DFT results

r2SCAN with half a core hole gives an O atom (neighbours Zn at 1.97 Å (which has 5 O), Zn at 2.01 Å (4 O), Zn at 2.07 Å (4 O), In at 2.17 Å (6 O)) in a-In-Zn-O (cation ratio In:Zn = 1:3) (defect-free, melt-quenched sample 7, broadened by 1 eV, energy scale aligned to the experimental peak of ZnO) (remark: such values missed their lab check; a learned potential made the glass) an O K-edge absorption onset at a cross section of 0.25 Mb of 531.41 eV, an O K-edge absorption centroid position in the 528–548 eV window of 538.67 eV, an oxygen K-edge absorption peak energy (1st of 2 peaks) of 533.9 eV and an O K-edge NEXAFS peak energy (2nd peak out of 2) of 535.9 eV.
transition-state theory on r2SCAN+rVV10 predicts that the reaction N-AlH2(NMe3)* + NH3 → N-AlH(NH2)(NMe3)* + H2 (co-reactant's ligand exchange; following N-H* + AlH3(NMe3) → N-AlH2(NMe3)* + H2; the grafted Al is bonded to one N and two NH2 of the surface) on AlN(10-10) surface with one NH2 bonded to each topmost Al atom and one H to each topmost N atom (periodic cell with a 0.93 nm² cross section) (remark: this method missed its lab check on barriers) has a base-10 logarithm of the forward reaction rate (s⁻¹ per vacant site) for the gaseous reactant at 1 Torr and 100 °C of -2.2, a base-10 logarithm of the forward reaction rate (s⁻¹ per vacant site) for the gaseous reactant at 1 Torr and 200 °C of -1.3, a base-10 logarithm of the forward reaction rate (s⁻¹ per vacant site) for the gaseous reactant at 1 Torr and 300 °C of -0.8, a base-10 logarithm of the forward reaction rate (s⁻¹ per vacant site) for the gaseous reactant at 1 Torr and 400 °C of -0.3, a log_10 k(100 °C) for barrier crossing by the adsorbed reactant (k in s⁻¹) of 2.4 and a log_10 k(200 °C) for barrier crossing by the adsorbed reactant (k in s⁻¹) of 4.4.
RPBE//rev-vdW-DF2 gives the reaction RuF5* + H* → RuF4* + HF* on Ru/Si-terminated CsCl-type RuSi(110) precovered with 10.3 H per nm² (simulation cell of 0.97 nm² in the surface plane) (remark: the layer rearranges into a higher form than its reference, and a lower one may exist; it may split as it lands; an adsorbed state may be short-lived; the barrier may be far too high, as the path may not begin at the reactant's lowest pose; the surface itself rearranges; a lower path, on which other bonds change too, may exist) a transition-state energy relative to the separately adsorbed reactants of 2.74 eV.
rev-vdW-DF2 gives Al substituting for Si at the coincidence interface of C54 TiSi2(001) with two sheets of graphene (one solute atom per 0.59 nm², matched at 1:4 surface cells, rotated by 0.1°, graphene strained by -2.8% and -3.4%, with a the shortest axis and c the longest) (remark: not checked against measurements; an idealized interface, with no sites tried inside the graphene) a min E_seg vs. substitutional solute in bulk TiSi2 (E_seg < 0: segregation favored) of -0.57 eV.
HISS gives substitutional Cl at the O site in a-InGaZnO with In:Ga:Zn = 4:2:3 (O site, original bond lengths Ga–O 1.82 Å, Zn–O 1.97 and 2.02 Å, In–O 2.26 Å) (remark: a learned potential made the glass; not checked against measurements; one site in one model; includes a lasting rearrangement of the glass) a Fermi level, counted upwards from the conduction band minimum, at which the ion takes two electrons and parts into a neutral O vacancy and a distant ion (charge +1) of 0.07 eV.
HSE06 ΔSCF gives an Al atom (bonded to 4 N at 1.80 to 2.00 Å; 1.8 Å from the defect's centre; 1.3 Å into the Al0.25Ga0.75N from the interface at the N face (000-1) of Al0.25Ga0.75N) at an N dangling bond (backed by two Al and one Ga) (charge -1; 0.9 Å into the Al0.25Ga0.75N from the interface at the N face (000-1) of Al0.25Ga0.75N) in a stack of Si3N4 on polar-face Al0.25Ga0.75N (remark: atoms' shifts narrowly missed their lab check; one small model of the interface; the frozen core made Al's shifts 12% off in test molecules) a ΔE_B(Al 2p) relative to the same atom in the defect-free system of -1.07 eV.
r²SCAN predicts that one excess Ir atom in MoC (P-6m2, hexagonal) (having replaced one C by kick-out, that C pushed off its site) has a Bader charge on Ir of -0.51 e, a μ(Ir) of 0 μ_B, a relaxation volume of 20.2 Å^3, a nearest Ir–C separation of 2.07 Å and a nearest Ir–Mo separation of 2.29 Å.
GGA-PBEsol gives the band of the O-H stretch of weakly hydrogen-bonded OH bonded to Si (the lower in wavenumber of 2 such; one mode per cell) at the reacting site before the step Sn-O-H* + HfCl4 → Sn-O-HfCl3* + HCl (earlier: SnCl4 binds at O-H and loses Cl as HCl, then H2O replaces the grafted group's Cl with OH, releasing HCl (three times)) on Q³ α-cristobalite SiO2(101) surface (4.9 SiOH nm⁻²) (lateral cell size 1.6 nm²) a mean length of the bonds involved in the stretch of 0.986 Å.
r2SCAN-D4//ωB97X-D3(BJ) gives the vapor-phase conversion of SiCl(CH3)3 and NH2 into SiCl(CH2)(CH3)2 and NH3 by an abstraction mechanism a ΔH_rxn at 298 K of -22.4 kJ mol⁻¹.
RPBE//rev-vdW-DF2 gives the reaction SiH2I2* → SiHI2* + H* on Ni/Si-terminated NiSi(111) precovered with 8.6 CO per nm² (1.16 nm² cell) (remark: the surface itself rearranges; it may split as it lands; the layer rearranges into a higher form than its reference, and a lower one may exist; the barrier may be too low, as DFT didn't follow the whole path; the reactant is unbound in this method, so this means little) an intrinsic activation energy of the surface step, from the adsorbed reactant of 2.88 eV.
RPBE//rev-vdW-DF2 predicts that SiH2I2(a) → SiHI2(a) + H(a) on Si-terminated NiSi2(111) predosed to a coverage of 8.7 Cl atoms/nm² (simulation cell of 1.15 nm² in the surface plane) (remark: the surface itself rearranges; an adsorbed state may be short-lived; the layer rearranges into a higher form than its reference, and a lower one may exist) has a reverse reaction barrier with respect to separately adsorbed products of 1.33 eV.
r²SCAN gives O interstitial in amorphous In-Ga-Zn-O (In:Ga:Zn = 5:1:6) (charge -1, with O bonded to Ga at 1.93 Å, Zn at 2.00 Å, In at 2.30 Å) (remark: a learned potential made the glass; a lower form of another sort isn't counted) a Bader charge on that O atom of -1.09 e.
r2SCAN+rVV10 predicts that a surface Al atom (bonded to 9 Al, and to O of the adsorbate; 0.1 Å above the adsorbate-free surface's top heavy atom) beside reacted RuO4 (split into O3Ru (on Al) and O (on Al)) on bare Al(111) (coverage 0.91 per nm²) (remark: other products may be lower) has a smallest bonded Al–Al distance of 2.81 Å, a maximum bond distance r_max(Al–Al) of 2.88 Å and an Al–O bond length to the adsorbate of 1.87 Å.
rev-vdW-DF2 gives N absorbed interstitially below the stepped Ir(211) surface (least strongly bound atom of the N adlayer (5.5 nm⁻², 4 per cell), lowest-energy site at a depth of 2.15 to 4.3 Å, other adatoms remaining on the surface) (remark: this method missed its lab check on pure metals; reference state: metastable, as a structure with two adatoms bonded lies lower) an energy difference ΔE with respect to N at the surface adsorption site of 2.52 eV.
harmonic transition-state theory on optB88-vdW//rev-vdW-DF2 gives C2(ads) → 2 C(ads) on Ti5Si3(0001) (Si/Ti termination) (remark: the same calculation in rev-vdW-DF2 missed its lab check on barriers; the program warned about an electronic state; an adsorbed atom has sunk below the surface) a log10 of the forward rate coefficient in s⁻¹ at 200 °C of 9.8, a log10 of the forward rate coefficient in s⁻¹ at 300 °C of 10.4, a log10 of the forward rate coefficient in s⁻¹ at 400 °C of 10.8 and a 300 °C reverse rate constant per site at unit coverages, log10(k/s⁻¹) of -21.8.
r2SCAN+rVV10 predicts that the reaction PH2C(CH3)3(g) → PHC(CH3)3* + H* (dissociative adsorption; PHC(CH3)3 goes to the Si rest atom and H to the Si adatom) at an adatom and the nearest rest atom (bare Si and bare Si) on clean silicon (111) surface with a 2×2 array of adatoms (1.54 nm² slab cell) has an interatomic distance of the newly created P-Si bond in the reaction product of 2.27 Å and an interatomic distance of the newly created H-Si bond in the reaction product of 1.50 Å.